First-principles data

Crystal; Case; Functional; Remark; Thermochemical threshold Eth(0 K) [eV]
gas-phase ion-pair formation e⁻ + MeOCH2CH2OMe → CH3OCH2CH2⁺ (rearranged) + OCH3⁻ + e⁻; parent molecule: 1,2-dimethoxyethane; ωB97M-V//ωB97X-D3(BJ); not checked against measurements; 7.95
gas-phase ion-pair formation e⁻ + Ge(allyl)Cl3 → Ge(allyl)Cl2⁺ + Cl⁻ + e⁻; -; PBE0-D3(BJ)//ωB97X-D3(BJ); not checked against measurements; 7.90
the gas-phase ion-pair formation e⁻ + ZnCl(NSi2H6) → Zn(NSi2H6)⁺ + Cl⁻ + e⁻; -; ωB97M-V//ωB97X-D3(BJ); not checked against measurements; 9.10
gas-phase dissociative ionization e⁻ + SiH2(NMe2) → SiH(NMe2)⁺ + H + 2 e⁻; -; B2GP-PLYP-D3(BJ)//ωB97X-D3(BJ); not checked against measurements; 10.06
gas-phase DEA reaction SnH2(OH) + e⁻ → SnH(OH) + H⁻; -; B2GP-PLYP-D3(BJ)//ωB97X-D3(BJ); not checked against measurements; 0.88
gas-phase ion-pair formation e⁻ + Zr(NEt2) → Zr⁻ + NEt2⁺ (rearranged) + e⁻; -; r²SCAN-D4//ωB97X-D3(BJ); "not checked against measurements; a ground state's spin is unsure; an atom's spin-orbit lowering may be too small"; 7.95
the gas-phase dissociative electron attachment e⁻ + Ru(allyl)(CO)3 → Ru(CO)3⁻ + allyl; -; B2GP-PLYP-D3(BJ)//ωB97X-D3(BJ); not checked against measurements; 0.68
FeBr(CO)⁺ formation from gas-phase FeBr2(CO) (e⁻ + FeBr2(CO) → FeBr(CO)⁺ + Br + 2e⁻); -; PBE0-D3(BJ)//ωB97X-D3(BJ); not checked against measurements; 11.11
electron-induced heterolytic cleavage CHFBr2 → CHFBr⁺ + Br⁻ in the gas phase; -; r²SCAN-D4//ωB97X-D3(BJ); not checked against measurements; 7.73
gas-phase DEA reaction WH2Cl + e⁻ → WHCl + H⁻; -; ωB97M-V//ωB97X-D3(BJ); not checked against measurements; 2.22
gas-phase dissociative electron attachment e⁻ + Mo(O)Me → MoMe + O⁻; -; ωB97M-V//ωB97X-D3(BJ); not checked against measurements; 4.51
SiCl(NCO)⁻ + Cl dissociation channel of electron attachment to an isolated SiCl2(NCO) molecule; -; CCSD(T)//ωB97X-D3(BJ); not checked against measurements; 1.60